Computed values

With r²SCAN, we obtain for a W-on-Si substitution in Hf$_{5}$Si$_{3}$ (P6$_{3}$/mcm, No. 193) (1 out of 12) an a of 7.879 Å, a cell parameter along the c axis of 5.526 Å, an average of the 11 shortest interatomic distances from the doping site of 2.863 Å and an atomic volume change ΔΩ/Ω$_{0}$ of 1.228 %.